Computed values

Calculations on the (10-10) 2H-Si surface (H-terminated 13.3 Å slab) with PBE yield an electron affinity of 3.66 eV.

With HSE06@PBE, we obtain for the (110) surface of NaSi2N3 (space group Cmc21) (14.3 Å film) an electron affinity of 1.01 eV.

Calculations on the (11-20) CuPt-ordered GaAlAs2 surface (6.0 Å thick film) with r2SCAN yield an electron affinity of 4.87 eV.

With PBEsol, we obtain for a (10-10)-oriented film of GeTe (slab thickness of about 7 Å) an electron affinity of 4.17 eV.

With LDA, we obtain for the (1 0 0) In2AlP3 surface (space group No. 119) (8.1 Å thick film) an electron affinity of 4.35 eV.

Calculations on a two-dimensional crystal of As2Se3 (space group No. 14) (1 ML) with LDA yield an electron affinity of 4.10 eV.

Calculations on a two-dimensional crystal of Sb6SSe4Te4 with PBEsol (remark: doubtful) yield an electron affinity of 4.62 eV.

Calculations on the (11-20) ScAgS2 surface (space group No. 160) (7.4 Å thick film) with RPBE yield an electron affinity of 3.80 eV.

Calculations on the (11-20) surface of GaAlO3 (space group R-3) (4.9 Å film) with r2SCAN yield an electron affinity of 4.28 eV.

With optB86b-vdW, we obtain for the (11-20) Cd2SSe surface (space group No. 166) (8.0 Å thick film) an electron affinity of 5.15 eV.

Calculations on the (010) surface of HfZrO4 (space group P21/m) (5.4 Å film) with HSE06@PBE yield an electron affinity of 1.97 eV.

With HSE06@PBE, we obtain for a two-dimensional crystal of MoTe2 an electron affinity of 3.26 eV.

Calculations on a sheet of 1T-SnSe2 (space group P-3m1) (3 layers) with r2SCAN+rVV10 yield an electron affinity of 5.32 eV. Experimentally, SnSe2 (P-3m1) has an electron affinity of 5.18 eV (n-type).

Calculations on the (1 0 0) HfGeO4 surface (space group No. 65) (9.9 Å thick film) with BLYP yield an electron affinity of 6.93 eV.

With r2SCAN, we obtain for the (1 0 0) In2GaAs2Sb surface (space group No. 44) (6.5 Å thick film) an electron affinity of 4.47 eV.

With PBEsol, we obtain for the (0001) alpha-quartz SiO2 surface (space group No. 154) (5.5 Å thick film) an electron affinity of 4.83 eV. As measured, SiO2 (amorphous) has an electron affinity of 0.9 eV (300 K, approximate).